Formula  Symmetry  Case  Method  Remark  Result
amorphous oxide with a metal composition of In:Ga:Zn = 5:1:6  -  O atom (neighbours Zn at 1.95 Å (which has 4 O), Zn at 1.97 Å (4 O), In at 2.03 Å (5 O); 2.95 Å from the defect) at an O vacancy holding one H (charge -1; as H on metal; the missing O was bonded to 1 In, 1 Ga and 1 Zn; nearest metals Ga at 1.6 Å, In at 2.2 Å, Zn at 2.9 Å, In at 3.3 Å and In at 3.5 Å)  r2SCAN  such values missed their lab check; a learned potential made the glass; it may ionize in a larger cell; metals trap two of the electrons, and in HSE06 such forms are almost never as stable as charge +1; the sign means little, as η is near 1  ¹⁷O quadrupolar coupling constant C_Q 4.62 MHz; EFG tensor asymmetry 0.92
L12 Ir3Ti  -  -  RPBE + Boltzmann transport  the same calculation in r2SCAN missed its lab check  λ_mfp at 295 K, from ρλ/ρe-ph 5.89 nm; current-weighted electron MFP at 295 K 7.19 nm
amorphous In-Ga-Zn oxide (In:Ga:Zn = 1:3:2)  -  Ga atom (neighbours O at 1.83, 1.85, 1.86 and 1.90 Å; nearest metal Zn at 2.90 Å; 4.49 Å from the defect) at an O vacancy (charge +1; the missing O was bonded to 2 In, 1 Ga and 1 Zn; nearest metals In at 2.1 Å, Zn at 2.2 Å, In at 2.4 Å, Ga at 3.0 Å and Zn at 3.1 Å)  r2SCAN  not checked against measurements; a learned potential made the glass; this method's Ga and In couplings were 30 to 70% too small in two measured radicals; the isotropic part lacks core polarization; this form is never the stable one in HSE06  Ga-69 isotropic HFCC 100 MHz; ⁶⁹Ga principal HFCC (smallest in magnitude) 97.0 MHz; ⁶⁹Ga hyperfine principal value (intermediate in magnitude) 97.0 MHz; largest-magnitude principal component of the gallium-69 hyperfine interaction 106 MHz
AlN(0001), with NH2 on three in four of the top Al atoms and NH3 on the rest  -  reaction N-H* + HfCp(OMe)3 → N-Hf(C5H5)(OMe)2* + MeOH (HfCp(OMe)3 = (cyclopentadienyl)trimethoxohafnium), 1.00 nm² cell  ωB97M-V//r²SCAN+rVV10  not checked against measurements; the polar slab has an unscreened field  reaction energy with the products still adsorbed, referenced to the separated reactants -0.46 eV; reaction energy from the separated reactants to the separated products -0.42 eV; by-product desorption energy 0.04 eV
MoO(CH3)Cl2 adsorbed on Mo(110)  -  -  rev-vdW-DF2  a bond is so stretched that an adsorbate may be little more than its pieces; some starts fell apart, so it may be short-lived  shortest bond from adsorbate Mo to surface Mo 2.56 angstrom; shortest C–Mo bond length between adsorbate and surface 2.40 angstrom; shortest H–Mo bond length between adsorbate and surface 2.07 angstrom; shortest Cl–Mo bond length between adsorbate and surface 2.50 angstrom; shortest O–Mo bond length between adsorbate and surface 1.96 angstrom; d(Mo–C) in the adsorbate 2.15 angstrom
ordered In0.125Al0.875N  Cm  Bi dopant on an In site (Bi(In)), alloy with an ordered atomic arrangement  HSE06  -  highest stable charge state 2 e; minimum stable charge state 0.00 e
stepped silicon (001)-(2×1) surface, rebonded SB edge structure, all other surface sites capped by H  -  reaction Si2H6(g) → SiH3* + SiH3* (dissociative adsorption) at two neighbouring rebonded atoms at a step's foot (bare Ge and bare Ge), in-plane supercell area 4.73 nm²  HSE06-D3(BJ)//r²SCAN+rVV10  not checked against measurements  binding energy before reaction (negative if bound) -0.64 eV; energy of the product relative to the separated reactants -2.58 eV
gaseous Pt(OH)  -  name: hydroxoplatinum  ωB97M-V//ωB97X-D3(BJ)  -  Pt 5d weight in the hole orbital created by vertical ionization 50 %; Pt 6s weight in the hole orbital created by vertical ionization 39 %; O 2p weight in the hole orbital created by vertical ionization 8 %; root-mean-square (RMS) radius of the orbital from which the electron is removed in vertical ionization 1.4 angstrom
activated complex of the gas-phase reaction in which SiH4 silylates B(CH3)3 to yield CH3B(CH3)SiH3 and CH4  -  singlet pathway  ωB97X-D3(BJ)  -  magnitude of the imaginary wavenumber 1003 1/cm; B–H bond length (additional bond between the reactants) 1.26 angstrom; MBO(B–H) for the additional bond between reactants 1 and 2 0.34; Hirshfeld group charge Q of the atoms originating from the first reactant -0.08 e
Sn substituting for one Si atom at a depth of 0.5 Å in Si-terminated tetragonal MoSi2(112)  -  -  RPBE on rescaled rev-vdW-DF2 geometries  the same calculation in rev-vdW-DF2 missed its lab check on pure metals  substitution energy referenced to solid α-Sn and solid Si 0.24 eV; impurity segregation energy, E(this site) − E(same site type 4.4 Å deep) -1.72 eV
Al(N(CH3)2)2(2,4-pentanedionate) adsorbed on a (111)-oriented Al3Sc substrate with a mixed Al/Sc terminating layer  -  acac: acetylacetonate  optB88-vdW//rev-vdW-DF2  the same calculation in rev-vdW-DF2 missed its lab check  adsorption energy E_ads (negative = bound) -2.15 eV; formation energy (reference states: Al(s), CH4(g), H2O(g), NH3(g), H2(g)) 4.17 eV
GaInO4Zn  P2/m  Ag dopant on a Ga site (Ag(Ga)), Ga and Zn ordered in rows, charge 0, atom: O with 1 Ag at 1.99 Å and 3 In at 2.23 to 2.26 Å, 2.0 Å from the defect  PBEsol ΔSCF on r²SCAN geometries  such values missed their lab check; less sure, as charge may have moved towards the hole  O 1s binding energy shift with respect to the corresponding site in the pristine bulk 0.15 eV; O 1s core-level shift with respect to the site-averaged pristine bulk value 0.03 eV
a-TiO2 with a surface OH coverage of 4.1 per nm²  -  reaction O-H* + Ru(tmm)(CO)3 → O-Ru(CO)3(tmm·H)* (Ru(tmm)(CO)3 = tricarbonyl(trimethylenemethane)ruthenium) at a full inhibitor layer of pyridine (bound by pyridine + H* → C5H6N*; 1.4 per nm²), less one molecule per cell,, in-plane cell area 1.46 nm²  r²SCAN+rVV10  one patch of a glass that a learned potential made  qB(reacting O, TS) from Bader charge analysis -1.19 e; qB(reacting H, TS) from Bader charge analysis 0.57 e; qB(reacting Ru, TS) from Bader charge analysis 0.93 e; qB(reacting C, TS) from Bader charge analysis -0.13 e
the second intermediate in the aqueous cleavage of the Si-Ge bond of SiH(GeH3)F-GeH3 (a cluster model of SiGe) by HF  -  3 further explicit waters, etchant at 1 mol/L, associative path; at this point: with the bond broken and a new group on the center  ωB97M-V/SMD//B3LYP-D4  -  Si-Ge WBO (bond to leaving group) 0.03; IAO atomic charge at the Si centre 1.35 e; charge of the departing Ge atom in the intrinsic atomic orbital basis -0.29 e
borophosphosilicate glass with three B and two P to 14 Si (modelled as Si28B6P4O75)  -  one Ar atom  rev-vdW-DF2 on r²SCAN+rVV10 geometries  not checked against measurements; the glass is a bond-switching model  energy of solution at the energetically preferred site (w.r.t. the free gas, negative means bound, median of 5 model cells) -0.18 eV
gaseous ZnMe(nBu)  -  -  PBE0-D3(BJ)  -  permanent electric dipole moment 0.23 D; highest occupied molecular orbital (HOMO) energy -6.79 eV; calculated energy difference between the LUMO and the HOMO 6.49 eV; zero point energy 410.9 kJ/mol; S° at T = 298 K 411 J/(mol K); harmonic ν̃ of the most intense IR band 3009 1/cm